First-principles data

MgO (Fm3̄m), lithium at the magnesium position paired with gallium at the magnesium position (LiMg–GaMg), charge -1, spin 1/2, about C2v symmetry, nucleus: Mg with 6 O at 2.07 to 2.14 Å, 4.09 Å from the atom with the most spin, mean of 2 alike by r2SCAN on HSE06 geometries (remark: this charge is never the stable one; the isotropic part lacks core polarization) => ²⁵Mg Fermi contact term a_iso -6.62 MHz, ²⁵Mg axial hyperfine parameter b (A∥ = a + 2b) -0.30 MHz